Calculated properties

Formula; Symmetry; Theory; Density of states within about 0.2 eV of the Fermi level [states/eV per atom]; Mean Fermi velocity [10⁵ m/s]
VRh; P4/mmm; optB88-vdW; 1.134; 4.323